Computed values

Task: estimate the r2SCAN+rVV10 result for SnO2Se2Cl8 (C2/c).
Answer: Sn RMS displacement per axis at 298 K 0.149 Å, O RMS displacement per axis at 298 K 0.179 Å, Se RMS displacement per axis at 298 K 0.158 Å and Cl RMS displacement per axis at 298 K 0.198 Å

Q: What does r2SCAN+rVV10 give for ZnSnAs2 (P-4m2)?
A: The Zn RMS displacement per axis at 298 K is 0.117 Å, the Sn RMS displacement per axis at 298 K is 0.101 Å and the As RMS displacement per axis at 298 K is 0.101 Å.

Q: What does r2SCAN+U give for CaBi2MnO6 (R3)?
A: The Ca RMS displacement per axis at 298 K is 0.083 Å, the Bi RMS displacement per axis at 298 K is 0.090 Å, the Mn RMS displacement per axis at 298 K is 0.070 Å and the O RMS displacement per axis at 298 K is 0.097 Å.

Q: What does r2SCAN give for AgScCr2O8 (I-4m2)?
A: The Ag RMS displacement per axis at 298 K is 0.099 Å, the Sc RMS displacement per axis at 298 K is 0.086 Å, the Cr RMS displacement per axis at 298 K is 0.083 Å and the O RMS displacement per axis at 298 K is 0.119 Å.